Calculated properties

O6 Si2 Sn1 Zn1 in R3, no. 146 was studied in MS2 (remark: doubtful: it includes the strain energy of another functional's geometry), where its formation energy from the elements equals -2.20 eV per atom.

Within PBEsol, Fe3Pt12Al in P4/mmm (+0.75% biaxial strain in the (001) plane) is found to have a (001) out-of-plane strain of -0.878 %.

Within HSE06, Bi2 O6 Pb1 Zr1 in R3, no. 146 (on the lattice of CaBi2ZrO6) is found to have a mean distance to the closest neighbouring atom of 2.174 Å and an average distance from the Pb site to its 6 nearest neighbors of 2.515 Å.

Within CAM-B3LYP, C10H12N2 in P21/c, no. 14 (at 1 GPa) is found to have a theoretical min. direct gap of 7.911 eV.